Computed values

DFT-r2SCAN gives a HoCuIn(0001) slab in P-62m (Cu₂In₃ termination above Ho₃Cu) a work function of 4.34 eV.
r2SCAN+rVV10 predicts that a Ba₄As₂Te(001) slab in I4₁/amd (half a layer of Te termination above 2 Ba, from the bulk band edges) has an ionization potential of 3.20 eV.
DFT-r2SCAN predicts that a cubic scandium dodecaboride(111) slab (6 B termination above 3 B) has a work function of 6.15 eV.
r2SCAN with HSE06 band edges gives interstitial O in SrAs2O6 in P-31m a no-phonon line energy for electron trapping by the defect in charge state +1 of 3.86 eV, a lattice reorganization energy λ (e⁻ capture, initial q = +1) of 1.51 eV, an emission peak energy for radiative electron capture in charge state +1 of 2.35 eV and a full width at half maximum of the emission band at 300 K for electron capture at charge +1 of 0.84 eV.
DFT-r2SCAN gives a Chevrel-phase YbMo₆S₈(01-12) slab (S termination above half a layer of S and Mo) a work function of 5.19 eV.
DFT-HSE06 predicts that a Pr₂Ta₂O₇Cl₂(010) slab in C2/m (Pr₂Ta₂O₇Cl₂ termination above Pr₂Ta₂O₇Cl₂, from the bulk band edges) (remark: 4f levels left out) has an ionization potential of 7.28 eV.
DFT-HSE06 gives the (001) surface of Cu2O in I41/amd (ending in Cu over O, from the bulk band edges) a CBM depth below vacuum of 4.28 eV. As measured, Cu2O (cuprite, Pn-3m) has an electron affinity of 3.1 eV (300 K, approximate).
DFT-HSE06 gives interstitial Ru diffusion in SnO₂ (tin dioxide) in P4₂/mnm (rutile, charge state +2) (remark: At the highest saddle the closed shell isn't the lowest electronic state; If the spin changes on the way, to 2 unpaired electrons, the barrier in r2SCAN could be as low as 1.88 eV) an E_mig for 3D diffusion of 2.55 eV.